Computed values

compound  space group  system  theory  remark  result
a-InGaZnO (In:Ga:Zn = 10:1:1)  -  random atom, defect-free  r2SCAN ΔSCF  not checked against measurements; a learned potential made the glass  Zn 2p core-level shift (CLS) from the mean Zn 2p BE of the defect-free film, maximum across 14 sites 0.42 eV; 1σ spread of the Zn 2p core-level binding-energy shift over 14 sites 0.27 eV; average Zn 2p chemical shift for zinc bonded to 4 O (8 sites, relative to the mean zinc binding energy in the defect-free film) 0.01 eV; average Zn 2p chemical shift for zinc bonded to 5 O (6 sites, relative to the mean zinc binding energy in the defect-free film) -0.13 eV
a-Al2O3/a-In3GaZn2O8 stack  -  Zn atom (bonded to 4 O at 1.91 to 2.05 Å; 1.7 Å from the defect's centre; 5.2 Å into the amorphous In3GaZn2O8 from the interface) at an O vacancy (charge +2; 5.2 Å into the amorphous In3GaZn2O8 from the interface) in a stack  PBEsol ΔSCF on HSE06 geometries  atoms' shifts narrowly missed their lab check; one small model of the interface; includes a wider rearrangement of the stack  Zn 2p CLS vs. mean BE inside defect-free a-In3GaZn2O8 0.61 eV; Zn 2p ΔBE (initial-state part, ref. mean BE inside a-In3GaZn2O8 without the defect) 0.62 eV; final-state shift ΔEFS(Zn 2p) vs. the mean line inside a-In3GaZn2O8 without the defect -0.01 eV
amorphous Ga-Zn oxide (Ga:Zn = 1:1)  -  Zn atom (neighbours O at 1.91, 1.92, 1.99 and 2.13 Å; nearest metal Zn at 2.77 Å; 3.87 Å from the defect) at an O vacancy (charge +2; the missing O was bonded to 3 Ga; nearest metals Ga at 1.8 Å, Ga at 2.2 Å, Ga at 2.5 Å, Zn at 2.9 Å and Zn at 3.8 Å)  LAK ΔSCF on r2SCAN geometries  not checked against measurements; a learned potential made the glass; includes a lasting rearrangement of the glass; without the cell's charged background, about 0.2 eV higher per unit of positive charge  zinc 2p core-level binding energy minus its mean value in the film without defects 0.30 eV
amorphous In-Ga-Zn oxide (In:Ga:Zn = 1:4:1)  -  Zn atom (neighbours O at 1.96, 1.99, 2.04 and 2.04 Å; nearest metal Ga at 2.66 Å; 2.51 Å from the defect) at interstitial H (charge +1; as a hydroxyl; nearest metals Ga at 2.3 Å, Ga at 2.4 Å, Zn at 2.5 Å, Zn at 2.6 Å and Ga at 3.1 Å)  LAK ΔSCF on r2SCAN geometries  not checked against measurements; a learned potential made the glass; without the cell's charged background, about 0.2 eV higher per unit of positive charge  zinc 2p core-level binding energy minus its mean value in the film without defects 0.04 eV
amorphous indium-zinc oxide (1:5 In:Zn)  -  Zn atom (neighbours O at 1.95, 1.98 and 1.99 Å; H at 1.61 Å; nearest metal Zn at 2.82 Å; 1.61 Å from the defect) at interstitial H (charge -1; as H on metal; nearest metals Zn at 1.6 Å, Zn at 1.7 Å, Zn at 2.4 Å, Zn at 2.5 Å and In at 3.1 Å)  r2SCAN ΔSCF  not checked against measurements; a learned potential made the glass; usually not the lowest form at this charge; without the cell's charged background, about 0.2 eV higher per unit of positive charge  zinc 2p core-level binding energy minus its mean value in the film without defects -0.06 eV
amorphous In-Ga-Zn oxide (In:Ga:Zn = 4:1:1)  -  Zn atom (neighbours O at 1.93, 1.93, 1.97 and 1.99 Å; nearest metal Ga at 3.15 Å), defect-free, quenched sample 7  LAK ΔSCF on r2SCAN geometries  not checked against measurements; a learned potential made the glass  zinc 2p core-level binding energy minus its mean value in the film without defects -0.35 eV
a-InGaZnO (In:Ga:Zn = 1:3:6)  -  Zn atom (with a share of the trapped electrons; neighbours O at 1.99, 2.04 and 2.09 Å; nearest metal Ga at 2.36 Å; 4.92 Å from the defect) at interstitial H (charge -1; as a hydroxyl; nearest metals Zn at 2.4 Å, Ga at 2.4 Å, Ga at 2.6 Å, Ga at 2.8 Å and Zn at 3.1 Å)  HSE06 ΔSCF on r2SCAN geometries  not checked against measurements; a learned potential made the glass; metals trap two of the electrons, and in HSE06 such forms are almost never as stable as charge +1; without the cell's charged background, about 0.2 eV higher per unit of positive charge  zinc 2p core-level binding energy minus its mean value in the film without defects -0.12 eV
a-InGaZnO (In:Ga:Zn = 1:2:1)  -  Zn atom (with a share of the trapped electrons; neighbours O at 1.92, 2.07 and 2.34 Å; nearest metal In at 2.53 Å; 4.04 Å from the defect) at interstitial H (charge -1; as a hydroxyl; nearest metals Zn at 2.3 Å, Zn at 2.4 Å, Ga at 2.6 Å, Zn at 2.8 Å and Ga at 3.1 Å)  r2SCAN ΔSCF  not checked against measurements; a learned potential made the glass; metals trap two of the electrons, and in HSE06 such forms are almost never as stable as charge +1; without the cell's charged background, about 0.2 eV higher per unit of positive charge  zinc 2p core-level binding energy minus its mean value in the film without defects 0.19 eV
a-InGaZnO (In:Ga:Zn = 3:1:1)  -  Zn atom (neighbours O at 1.95, 2.08, 2.10 and 2.17 Å; H at 1.70 Å; nearest metal Ga at 2.82 Å; 1.7 Å from the defect) at an O vacancy with one H 2.9 Å away (charge -1; as H on metal; the missing O was bonded to 2 In, 1 Ga and 1 Zn; the metals nearest to the vacant site are In at 1.4 Å, Ga at 1.7 Å, In at 2.5 Å, Zn at 2.5 Å and In at 3.6 Å)  r2SCAN ΔSCF  not checked against measurements; a learned potential made the glass; metals trap two of the electrons, and in HSE06 such forms are almost never as stable as charge +1; without the cell's charged background, about 0.2 eV higher per unit of positive charge  zinc 2p core-level binding energy minus its mean value in the film without defects 0.01 eV
α-Al2O3  -  pair made of aluminum-site lanthanum and aluminum-site zinc, charge -1, atom: Zn with 6 O at 1.91 to 2.27 Å, part of the defect  PBEsol ΔSCF on r2SCAN geometries  such values missed their lab check, which had only other elements  ΔEB(Zn 2p) relative to Zn_Al (q = -1) 0.12 eV
amorphous indium-zinc oxide (1:2 In:Zn)  -  Zn atom (with a share of the trapped electrons; neighbours O at 1.92 and 1.98 Å; nearest metal Zn at 2.40 Å; 2.07 Å from the defect) at an O vacancy holding one H (charge -1; as H on metal; the missing O was bonded to 1 In and 3 Zn; nearest metals Zn at 1.9 Å, Zn at 2.1 Å, In at 2.3 Å, Zn at 2.4 Å and Zn at 2.8 Å)  HSE06 ΔSCF on r2SCAN geometries  not checked against measurements; a learned potential made the glass; it may ionize in a larger cell; metals trap two of the electrons, and in HSE06 such forms are almost never as stable as charge +1; without the cell's charged background, about 0.2 eV higher per unit of positive charge  zinc 2p core-level binding energy minus its mean value in the film without defects -0.14 eV
a-Al2O3/a-InGaZn4O7 stack  -  Zn atom (bonded to 1 N at 1.88 Å and 2 O at 1.96 to 2.11 Å; bonded to the added N; 2.8 Å into the amorphous InGaZn4O7 from the interface) at an O vacancy with added N (charge -1; 2.1 Å into the amorphous InGaZn4O7 from the interface) in a stack  r2SCAN ΔSCF on HSE06 geometries  atoms' shifts narrowly missed their lab check; one small model of the interface  Zn 2p CLS vs. mean BE inside defect-free a-InGaZn4O7 -0.42 eV
amorphous In-Ga-Zn oxide (In:Ga:Zn = 1:3:2)  -  metal atom (of those within 4 Å) whose 1s level changes most at interstitial H (charge +1)  HSE06 ΔSCF on r2SCAN geometries  not checked against measurements; a learned potential made the glass; without the cell's charged background, about 0.2 eV higher per unit of positive charge; some sites include a lasting rearrangement of the glass  Zn 2p core-level shift (CLS) averaged over 15 Zn sites and referenced to the mean Zn binding energy in the defect-free film 0.38 eV; min. ΔBE(Zn 2p) (15 Zn sites, vs. mean Zn BE of the defect-free film) -0.04 eV; Zn 2p chemical shift with respect to the average Zn 2p binding energy in the defect-free film, highest of 15 sites where that atom is zinc 0.93 eV
a-InGaZnO (In:Ga:Zn = 2:1:3)  -  Zn atom (neighbours O at 1.92, 1.93, 2.05 and 2.12 Å; nearest metal Ga at 2.78 Å; 3.74 Å from the defect) at an O vacancy (charge +2; the missing O was bonded to 2 Ga and 2 Zn; nearest metals Ga at 1.9 Å, Zn at 2.4 Å, Ga at 2.4 Å, Zn at 2.5 Å and Zn at 3.6 Å)  LAK ΔSCF on r2SCAN geometries  not checked against measurements; a learned potential made the glass; includes a lasting rearrangement of the glass; without the cell's charged background, about 0.2 eV higher per unit of positive charge  zinc 2p core-level binding energy minus its mean value in the film without defects 0.39 eV
low-density amorphous InGaZnO4 (5.53 g/cm³)  -  Zn atom (neighbours O at 1.90 and 1.96 Å; H at 1.55 Å; nearest metal Zn at 2.98 Å; 1.55 Å from the defect) at an O vacancy holding two H (charge 0; as two H on metals; the missing O was bonded to 3 In and 1 Ga; nearest metals Ga at 1.9 Å, In at 2.3 Å, In at 2.4 Å, In at 2.8 Å and Zn at 3.3 Å)  LAK ΔSCF on r2SCAN geometries  not checked against measurements; a learned potential made the glass; includes a lasting rearrangement of the glass  zinc 2p core-level binding energy minus its mean value in the film without defects 0.48 eV
a-InGaZnO (In:Ga:Zn = 1:1:2)  -  Zn atom (with a share of the trapped electrons; neighbours O at 1.95, 2.02 and 2.10 Å; nearest metal In at 2.69 Å; 1.61 Å from the defect) at an O vacancy (charge 0; the missing O was bonded to 2 In and 2 Zn; nearest metals Zn at 1.6 Å, In at 1.9 Å, In at 2.4 Å, Zn at 2.6 Å and Ga at 3.3 Å)  r2SCAN ΔSCF  not checked against measurements; a learned potential made the glass  zinc 2p core-level binding energy minus its mean value in the film without defects 0.08 eV
amorphous indium-zinc oxide (1:3 In:Zn)  -  Zn atom (with a share of the trapped electrons; neighbours O at 1.91, 2.03 and 2.17 Å; nearest metal Zn at 2.55 Å; 1.9 Å from the defect) at an O vacancy holding one H (charge -1; as H on metal; the missing O was bonded to 1 In and 3 Zn; nearest metals Zn at 1.9 Å, Zn at 2.1 Å, Zn at 2.1 Å, In at 2.2 Å and Zn at 3.1 Å)  HSE06 ΔSCF on r2SCAN geometries  not checked against measurements; a learned potential made the glass; it may ionize in a larger cell; metals trap two of the electrons, and in HSE06 such forms are almost never as stable as charge +1; without the cell's charged background, about 0.2 eV higher per unit of positive charge  zinc 2p core-level binding energy minus its mean value in the film without defects -0.08 eV
amorphous gallium-zinc oxide (1:2 Ga:Zn)  -  Zn atom (with a share of the trapped electrons; neighbours O at 2.00, 2.13 and 2.19 Å; nearest metal Ga at 2.70 Å; 1.56 Å from the defect) at an O vacancy (charge 0; the missing O was bonded to 1 Ga and 2 Zn; nearest metals Zn at 1.6 Å, Zn at 1.6 Å, Ga at 1.6 Å, Zn at 3.3 Å and Zn at 3.4 Å)  r2SCAN ΔSCF  not checked against measurements; a learned potential made the glass  zinc 2p core-level binding energy minus its mean value in the film without defects 0.54 eV
amorphous Ga-Zn oxide (Ga:Zn = 2:1)  -  Zn atom (with a share of the trapped electrons; neighbours O at 2.00, 2.01 and 2.08 Å; nearest metal Zn at 2.39 Å; 2.55 Å from the defect) at interstitial H (charge -1; as a hydroxyl; nearest metals Ga at 2.4 Å, Zn at 2.5 Å, Zn at 3.1 Å, Ga at 3.1 Å and Zn at 3.2 Å)  r2SCAN ΔSCF  not checked against measurements; a learned potential made the glass; it may ionize in a larger cell; metals trap two of the electrons; without the cell's charged background, about 0.2 eV higher per unit of positive charge  zinc 2p core-level binding energy minus its mean value in the film without defects -0.69 eV
zinc-blende ZnS  #216  pair made of a sulfur vacancy and a hydrogen interstitial, charge +1, atom: Zn with 1 H at 1.79 Å and 3 S at 2.33 to 2.39 Å, 1.8 Å from the defect  r2SCAN ΔSCF  such values missed their lab check, which had only other elements  Zn 2p core-electron binding energy shift (ΔCEBE) relative to the pristine lattice 0.56 eV; Zn 2p initial-state CLS vs. defect-free bulk 0.54 eV; screening contribution to the Zn 2p binding-energy shift with respect to the pristine crystal 0.02 eV
amorphous HfO2 on amorphous InGaZn4O7  -  Zn atom (bonded to 3 O at 1.99 to 2.06 Å and 1 N at 2.00 Å; bonded to the added N; 7.0 Å into the amorphous InGaZn4O7 from the interface) at N on O's site with added H (charge 0; 6.8 Å into the amorphous InGaZn4O7 from the interface) in a stack  PBEsol ΔSCF on HSE06 geometries  atoms' shifts narrowly missed their lab check; one small model of the interface  ΔBE (Zn 2p, same atom, with defect minus without) -0.03 eV; contribution of initial-state effects to the zinc 2p XPS shift compared with the same atom without the defect 0.11 eV; Zn 2p chemical shift due to final-state effects, relative to the same atom in the defect-free system -0.14 eV
amorphous gallium-zinc oxide (1:5 Ga:Zn)  -  Zn atom (neighbours O at 1.86, 1.94, 2.19 and 2.26 Å; nearest metal Zn at 2.84 Å; 2.59 Å from the defect) at interstitial H (charge +1; as a hydroxyl; nearest metals Zn at 2.5 Å, Ga at 2.5 Å, Zn at 2.5 Å, Zn at 2.6 Å and Zn at 2.7 Å)  r2SCAN ΔSCF  not checked against measurements; a learned potential made the glass; without the cell's charged background, about 0.2 eV higher per unit of positive charge  zinc 2p core-level binding energy minus its mean value in the film without defects 0.75 eV
a-InGaZnO (In:Ga:Zn = 1:1:4)  -  Zn atom (with a share of the trapped electrons; neighbours O at 1.87, 2.00 and 2.49 Å; nearest metal Zn at 2.48 Å; 1.58 Å from the defect) at an O vacancy with one H 3.8 Å away (charge -1; as H on metal; the missing O was bonded to 1 In, 1 Ga and 2 Zn; the metals nearest to the vacant site are Zn at 1.6 Å, In at 1.6 Å, Zn at 2.1 Å, Zn at 2.4 Å and Ga at 2.9 Å)  r2SCAN ΔSCF  not checked against measurements; a learned potential made the glass; it may ionize in a larger cell; metals trap two of the electrons, and in HSE06 such forms are almost never as stable as charge +1; without the cell's charged background, about 0.2 eV higher per unit of positive charge  zinc 2p core-level binding energy minus its mean value in the film without defects 0.07 eV